Simulation summary

At the DFT (r2SCAN) level, Pb₅Se₆Sn (space group P2/m, #10) shows a unit cell dimension a of 7.538 Å, a cell parameter along the b axis of 4.351 Å, a c lattice constant of 10.66 Å, a ρ of 7.736 g/cm3, a mean nearest-neighbor separation of 3.062 Å and a conventional unit cell angle β of 90.02 degrees.
According to PBE+U, BaNi2Al2O7 (space group P-1) has a unit cell dimension a of 5.705 Å, a cell parameter along the b axis of 8.223 Å and a c lattice constant of 8.231 Å.
At the DFT-PBE level, Cu₃InO₂ (space group Pmma, #51) shows a unit cell dimension a of 7.040 Å, a cell parameter along the b axis of 5.880 Å, a c lattice constant of 4.691 Å, a ρ of 5.772 g/cm3 and a mean nearest-neighbor separation of 1.955 Å.
According to DFT-PBE, Bi₃Ga₂In (space group P3m1, #156) has a unit cell dimension a of 4.644 Å, a c lattice constant of 11.45 Å, a ρ of 6.839 g/cm3, a mean nearest-neighbor separation of 2.818 Å, a shortest bond length from Bi to its first coordination sphere of 2.788 Å and a longest Bi–X distance (X = first-shell neighbor) of 2.954 Å.